Simulation summary

peroxide defect formed by hole self-trapping (charge state +2) in a-InGaZnO4, on atoms within a few Å of an O site at the top of the valence band, originally bonded to Zn at 1.95 Å, Ga at 1.95 Å, Zn at 2.00 Å, In at 2.17 Å / DD-PBE0 (remark: a learned potential made the glass; not checked against measurements, and a related check on crystals missed; one site in one model) / trap depth E_c − E_t (2+/0): 2.26 eV / trap level E_t − E_v (2+/0): 1.03 eV